DFT results

Within DFT (PBEsol), Ga3 In1 N6 Sc2 (No. 6) (+0.75% biaxial strain in the (010) plane) is found to have a calculated Eg (direct) of 0.939 eV. Within GFN1-xTB (tight binding), CSi9 (Imm2) (remark: without LO-TO splitting) is found to have a highest optical phonon frequency at Γ of 587 cm⁻¹.